Q: What does r2SCAN give for an Au dopant on a Ru site (Au_{Ru}) (next to 4 Co, 4 Nb and 4 Ru) in Nb2Ru3Co3 [P-4m2] (16.7% Au doping)?
A: The density of states N(E) averaged over approximately E_F ± 0.4 eV is 0.907 states/eV per atom.

Q: What does PBEsol give for a P dopant on an As site (P_{As}) in molybdenum monoarsenide [I41md] (5.56% P-doped, under +0.5% (001) epitaxial strain)?
A: The density of states N(E) averaged over approximately E_F ± 0.4 eV is 0.653 states/eV per atom.

Q: What does optB86b-vdW give for a Sn dopant on a Ga site (Sn_{Ga}) in YGa2 [P6/mmm] (25% Sn doping)?
A: The density of states N(E) averaged over approximately E_F ± 0.4 eV is 0.358 states/eV per atom.

Task: estimate the LDA result for Pt7Au [Fm-3m].
Answer: density of states N(E) averaged over approximately E_F ± 0.4 eV 1.246 states/eV per atom and maximum zone-centre phonon frequency ω_max of the modelled cell 209.6 cm⁻¹

Task: estimate the LDA result for TiAgZn3P4 [P-43m] (remark: doubtful).
Answer: density of states N(E) averaged over approximately E_F ± 0.4 eV 0.376 states/eV per atom

Task: estimate the vdW-DF-cx result for a Cl dopant on a N site (Cl_{N}) (next to 6 Ti) in HfTi2N3 [P-3m1] (site fraction 1/12).
Answer: density of states N(E) averaged over approximately E_F ± 0.4 eV 0.404 states/eV per atom

Task: estimate the PBEsol result for Ti4CoIrNi2Si4 [Pm].
Answer: density of states N(E) averaged over approximately E_F ± 0.4 eV 0.709 states/eV per atom

Q: What does PBEsol give for neutral Ge on the Mo site (Ge_{Mo}) in WMoGeSi3 [P4mm] (supercell size: 24 atoms)?
A: The density of states N(E) averaged over approximately E_F ± 0.4 eV is 0.301 states/eV per atom.